DFT results

| crystal | symmetry | case | functional | remark | result |
|---|---|---|---|---|---|
| V_O near the a-Al2O3/a-InGaZn4O7 interface | - | 1.3 Å into the amorphous Al2O3 from interface 2, at a site bonded to 2 Al + 1 In, Fermi level at the VBM of amorphous InGaZn4O7, against O2 molecules | DFT-r2SCAN | one site in one model; includes a wider rearrangement of the stack; a lower structure may be missing; not checked against measurements | E^f (q = +2) 0.21 eV |
| Cl_O in amorphous In-Ga-Zn-O (In:Ga:Zn = 3:2:1) | - | at an O site originally bonded to Ga at 1.89 Å, Zn at 1.94 Å, In at 2.18 Å, In at 2.49 Å, Fermi level at the conduction band minimum, against ½Cl2 and ½O2 | HSE06 (relaxed in HSE06) | a learned potential made the glass; not checked against measurements; one site in one model | defect formation energy E^f[X^q] for q = +1 2.01 eV; defect formation energy E^f[X^q] for q = -1 4.52 eV |
| SiCl2CH3/Ni(111) adsorption system | - | - | RPBE//rev-vdW-DF2 | the same calculation in rev-vdW-DF2 missed its lab check | formation energy w.r.t. CH4(g) + SiH4(g) + HCl(g) + H2(g) -1.45 eV |
| TiN | Fm-3m | neutral Ti vacancy | RPBE on r2SCAN geometries | not checked against measurements | formation energy with μ_Ti = E_bulk(Ti) 2.75 eV |
| CH3C(N)NCHO/Cu(111) adsorption system | - | - | RPBE//rev-vdW-DF2 | the same calculation in rev-vdW-DF2 missed its lab check | formation energy w.r.t. CH4(g) + NH3(g) + H2O(g) + H2(g) 6.37 eV |
| Ru(CH3)Cp adsorbed on Ru(0001) | - | - | rev-vdW-DF2 | this method missed its lab check | formation energy referenced to solid Ru and gas-phase CH4 and H2 5.40 eV |
| CH3NHC/Ir(111) adsorption system | - | - | RPBE//rev-vdW-DF2 | the same calculation in rev-vdW-DF2 missed its lab check | formation energy relative to CH4(g), NH3(g) and H2(g) 2.17 eV |
| one added water molecule (whole or as two hydroxyls) in amorphous In-Zn oxide (In:Zn = 5:1) | - | at a site beside a void where it rests at charge 0 as two hydroxyls, with O bonded to In at 2.23 Å, In at 2.32 Å, In at 2.50 Å, and O bonded to In at 2.14 Å, In at 2.31 Å, In at 2.41 Å, Fermi level at the conduction band minimum, against water vapour | DFT-r2SCAN | a learned potential made the glass; not checked against measurements, and a related check on crystals missed; without dispersion; one site in one model | defect formation energy E^f[X^q] for q = 0 -1.04 eV |
| F on O's site in amorphous In-Ga-Zn oxide (In:Ga:Zn = 1:1:4) | - | at an O site originally bonded to Zn at 1.87 Å, Zn at 1.92 Å, Zn at 1.93 Å, In at 2.24 Å, Fermi level at the conduction band minimum, against ½F2 and ½O2 | HISS | a learned potential made the glass; not checked against measurements; one site in one model | defect formation energy E^f[X^q] for q = +1 -0.25 eV; defect formation energy E^f[X^q] for q = -1 0.31 eV |
| F_O in a-Ga2O3 | - | at an O site originally bonded to Ga at 1.83 Å, Ga at 1.93 Å, Ga at 1.95 Å, Fermi level at the conduction band minimum, against ½F2 and ½O2 | HISS | a learned potential made the glass; not checked against measurements; one site in one model | defect formation energy E^f[X^q] for q = +1 0.81 eV; defect formation energy E^f[X^q] for q = -1 0.78 eV |
| one added water molecule (whole or as two hydroxyls) in amorphous In-Ga oxide (In:Ga = 1:2) | - | at a site beside a void where it rests at charge 0 as two hydroxyls, with O bonded to Ga at 1.84 Å, Ga at 1.94 Å, and O bonded to Ga at 1.93 Å, Ga at 2.01 Å, Fermi level at the conduction band minimum, against water vapour | DFT-HSE06 | a learned potential made the glass; not checked against measurements, and a related check on crystals missed; without dispersion; one site in one model | defect formation energy E^f[X^q] for q = 0 -1.08 eV |
| SiHCl2 adsorbed on Si-terminated C54-TiSi2(111) precovered with 3.7 N(CH3)2 per nm² | - | 1.36 nm² cell | rev-vdW-DF2 | this method missed its lab check on clean surfaces; the layer rearranges into a higher form than its reference, and a lower one may exist | formation energy relative to HCl(g), SiH4(g) and H2(g) -1.99 eV; change in adsorption energy relative to the clean surface (positive = weaker binding) 0.30 eV |